r²SCAN gives NpRh₂Ge₂ (I4/mmm) (uniaxial strain ∥ [001]: +4.5%, transverse dimensions constant) a net magnetic moment of 0.9 μB per atom.
optB88-vdW gives InAlAsSb (P4/mmm) a calculated band gap of 0.0 eV.
r²SCAN gives FeIn (P6/mmm) (spins up-up-down) (remark: doubtful) an energy relative to the parallel start of 252.3 meV per Fe atom.
rev-vdW-DF2 predicts that AgC₄N₃ (Ima2) has a longest distance from N to its first shell of neighbours of 1.172 Å.
PBEsol predicts that KBiSSe (P2/m) has an energy relative to the R3m order with 33% unlike pairs of 8.359 meV/atom.
LDA predicts that SrTa₂O₆ (P4/mmm) (remark: doubtful) has a mean electron effective mass of 0.38 electron masses.
HSE06 predicts that Ba₃ZrTi₂O₉ (Pmm2) (+3% equibiaxial strain in (010)) has a calculated smallest direct gap of 4.090 eV.
PBEsol gives CoZrNi2Si4 (Pmm2) (on the lattice of CoPtNi2Si4) a density of states within about 0.2 eV of the Fermi level of 0.515 states/eV per atom.